Computed values

* monoclinic As$_{2}$LaP$_{3}$ (space group No. 11): r2SCAN+SOC (remark: The undoped crystal's own electrons and holes change the coefficient by 10 μV/K or more up to 10²⁰ per cm³ at 300 K, up to 10²⁰ at 600 K and up to 10²⁰ at 900 K, and the second set's often at heavier doping and lower temperature too. Those values, of which some even have their sign reversed, hang on the overlap, and on giving electrons and holes the same relaxation time. r2SCAN can close a real gap. HSE06 gives these bands a gap of 0.09 eV) undoped conductivity over relaxation time (third, 300 K) 2.1 ×10¹⁸ per Ω m s, undoped conductivity over relaxation time (third, 600 K) 3.5 ×10¹⁸ per Ω m s, undoped conductivity over relaxation time (third, 900 K) 4.9 ×10¹⁸ per Ω m s
* NiSbAsO6 (space group P-31c), at 600 K: r2SCAN+U median free path (heat carriers) 26 nm, median speed (heat carriers) 3.6 km/s, median lifetime (heat carriers) 5.9 ps
* Cu8Ga2Al (space group C2/m): r2SCAN volume 12.2 Å³/atom
* monoclinic palladium selenite (PdSeO$_{3}$) (space group No. 12), holes in the valence band: r2SCAN+SOC (remark: The undoped crystal's own electrons and holes change the coefficient by 10 μV/K or more up to 10¹⁸ per cm³ at 600 K and up to 10¹⁹ at 900 K, and the second set's often at heavier doping and lower temperature too. Those values, of which some even have their sign reversed, hang on the gap, and on giving electrons and holes the same relaxation time. r2SCAN usually makes a gap too narrow. HSE06 gives these bands a gap of 2.18 eV) highest power factor over relaxation time (300 K) 12 ×10¹⁰ W/(m K² s), highest power factor over relaxation time (600 K) 24 ×10¹⁰ W/(m K² s), highest power factor over relaxation time (900 K) 33 ×10¹⁰ W/(m K² s)